Within r²SCAN, RhZn<sub>2</sub>Ga(010) surface [P2<sub>1</sub>/m] (8.3 Å slab) is found to have an electron work function of 4.64 eV.

S substituting for O (4-fold site) in KLaTi2O6 [C2/m] (1 in 18) was studied in LDA (remark: doubtful: it includes the strain energy of another functional's geometry), where its substitution energy E<sub>sub</sub> equals 3.04 eV.

Within r²SCAN, Hf replacing Sc in Sc<sub>2</sub>Pt<sub>5</sub>Ge [Pbam] (site fraction 1/8) is found to have a density of states within about 0.4 eV of the Fermi energy of 0.546 states/eV per atom.

La2Rh3CuGa4 [P-4m2] was studied in PET-MAD-S 1.6 (machine-learned potential), where its bulk modulus B equals 100 GPa.

Within PBEsol, NbFeP [Pnma] is found to have a formation energy of -1.04 eV/atom.

Co replacing Ir (site 1 of 2) in Ir<sub>2</sub>Si [Pnma] (site fraction 1/16) was studied in r²SCAN, where its substitution energy E<sub>sub</sub> equals 0.40 eV.

Within vdW-DF-cx, CaLa2Zn [Immm] is found to have a density of states within about 0.2 eV of the Fermi energy of 1.014 states/eV per atom and an average v<sub>F</sub> of 3.094 10⁵ m/s.

Within HSE06+D3, a sheet of GeSbSe [C2/m] (thickness of 2 layers) is found to have a valence band maximum below the vacuum level of 4.97 eV.

Ni replacing Pt in A15 Nb<sub>3</sub>Pt (site fraction 1/8) was studied in PBEsol, where its density of states within about 0.4 eV of the Fermi energy equals 1.094 states/eV per atom.

TiPt<sub>5</sub>P [P4/mmm] was studied in SG4, where its density of states within about 0.4 eV of the Fermi energy equals 0.616 states/eV per atom.

A neutral Ca antisite on the Sb site (site 3 of 3) in Ca<sub>2</sub>TiPd<sub>3</sub>Sb<sub>4</sub> [P-4m2] (supercell size: 30 atoms) was studied in r²SCAN, where its density of states within about 0.4 eV of the Fermi energy equals 0.407 states/eV per atom, its DOS spin polarization near E<sub>F</sub> equals 32.47 %, its net magnetic moment of the simulation cell (spin only) equals 4.224 Bohr magnetons and its largest local magnetic moment (spin contribution) equals 1.344 Bohr magnetons.

Within r²SCAN, B replacing In (site 2 of 2) in In<sub>2</sub>GaAl<sub>3</sub>As<sub>6</sub> [P3m1] (site fraction 1/8) is found to have a lattice parameter along the a axis of 4.076 Å, a c-axis lattice parameter of 19.94 Å, an average nearest-neighbor distance at the 4-coordinate dopant site of 2.172 Å and a volumetric strain based on volume per atom of -2.913 %.